First-principles data

| Compound | Symmetry | Theory | Remark | Alloy formation enthalpy from the P63mc parent compounds CdS and ZnS [meV/atom] |
|---|---|---|---|---|
| trigonal Zn5CdS6 | P31m | PBEsol | doubtful: it includes the strain energy of another functional's geometry | 5.495 |
| orthorhombic ZnCd2S3 | Cmc21 | Stillinger-Weber (force field) | - | 10.27 |